Simulation summary

* K2CuCl3 (Pnma): r²SCAN+rVV10 density 2.75 g/cm³, energy above competing phases 0 meV/atom, cohesive energy 3.39 eV/atom
* La2Cr3O12 (#21): DFT (r2SCAN) formation energy -2.45 eV/atom
* NbRu3C (#221): r²SCAN+rVV10 net magnetic moment 0.00 μB/atom
* CsLuBiF7 (#63): HSE06, of the electrons alone, at long wavelengths refractive index 1.530, birefringence 0.017
* NbMnCo2 (#225): DFT (r2SCAN) density 8.32 g/cm³, cohesive energy 5.01 eV/atom, states at Fermi level 0.482 per eV per atom
* NaFeP (P4/nmm): DFT (r2SCAN) largest atomic moment 2.69 μB, magnetisation 0.00 T, lead of parallel spins over the best other order -286 meV per magnetic atom
* LuCu3BeS4 (Cc): DFT (r2SCAN) net magnetic moment 0.00 μB/atom
* Li2PtAs (#216): DFT (r2SCAN) density 8.62 g/cm³, cohesive energy 3.63 eV/atom, states at Fermi level 0.328 per eV per atom
* Cs2MgMn4Sb4 (Amm2): DFT (r2SCAN) net magnetic moment 0.00 μB/atom
* GdRh3C (Pm-3m): DFT (r2SCAN) volume 14.5 Å³/atom
* Ba2LuOsO6 (#225): DFT (r2SCAN) energy given off on taking up CO2 1.35 eV per molecule, mass that the first step takes up as CO2 9.0 %
* Ba2Hf2Se5S (#11): r²SCAN+rVV10 computed band gap 0.76 eV
* Li4GeO3(O2) (#6): the RPA on the volume (on PBEsol's orbitals) volume by the RPA 8.47 Å³ per atom
* K2C2O5 (P1): DFT (r2SCAN) density 2.14 g/cm³, energy above competing phases 18 meV/atom, cohesive energy 5.20 eV/atom
* Fe2Hf5O13 (#12): DFT (PBE) volume 13.9 Å³/atom
* CuAsS2 (I-42d): r²SCANh volume 21.1 Å³/atom